DD-PBE0 on HSE06 geometries gives the Fe interstitial (Fe_i) in GaAs (charge +2, spin 2, about C3v symmetry, nucleus: As with 1 Fe at 2.48 Å and 4 Ga at 2.51 to 2.55 Å, 2.48 Å from the atom with the most spin, mean of 3 alike) (remark: the isotropic part lacks core polarization) an isotropic ⁷⁵As hyperfine coupling a of 5.29 MHz and an axial ⁷⁵As hyperfine coupling b (A∥ = a + 2b) of 4.99 MHz.